DFT results

Calculations on a (100) film of VO2 (thickness ≈ 9 Å, Se substituted for the outermost O) with AM05 yield a work function of 5.19 eV.

Calculations on O substituting for N in Ge3N4 (space group I-43d) (1 in 16) with PBEsol yield a substitution energy of -0.48 eV.

With PBEsol, we obtain for YTi2Si2 (space group P-3m1) a lattice constant a of 4.065 Å, a lattice constant c of 7.068 Å, a density of 3.954 g/cm³, a mean distance to the nearest neighbour of 2.605 Å and a mean distance from Ti to its 7 nearest neighbours of 2.713 Å.

With WC, we obtain for neutral antisite Nb on the vanadium sublattice (Nb_V) in VNb2CN2 (space group I4/mmm) (30-atom supercell) a density of states within about 0.4 eV of the Fermi level of 0.519 states/eV per atom.

Calculations on a LiBGeO4(100) slab (space group I-4) (11.4 Å thick) with RPBE yield an electron affinity of 3.51 eV.

Calculations on a neutral H interstitial (H_i) in CsCl-type AlRu (aluminum-rich, 32 atoms/cell) with PBEsol yield a formation energy of 0.22 eV.

Calculations on an ordered Sr0.5Ca0.5TiO3(100) slab (space group I-42m) (8.1 Å thick) with PBE yield an electron affinity of 3.77 eV.

Calculations on the (010) surface of Ge2STe (space group Cm) (17.9 Å film) with PBE (remark: doubtful: it includes the strain energy of another functional's geometry) yield a surface energy of 0.18 J/m².

With PBE+D3(BJ), we obtain for neutral antisite As on the P sublattice (As_P) in Al3PAs2 (space group Imm2) (30 atoms per supercell, pure elements as reference) (remark: doubtful: it includes the strain energy of another functional's geometry) a formation energy of 0.33 eV.

With LAK, we obtain for a (100) slab of matlockite (PbFCl) (10.0 Å thick) an ionization energy of 6.56 eV.

With PBE, we obtain for a hexagonal close-packed Al(0001) slab (4.7 Å thick) a work function of 4.18 eV. When Al (phase not stated) is measured, the work function is 4.28 eV (electrode, literature value used for barrier calculation).

With PBE, we obtain for the (001) surface of MoPt2 (space group Immm) (12.5 Å film) a density of states within about 0.2 eV of the Fermi level of 0.887 states/eV per atom.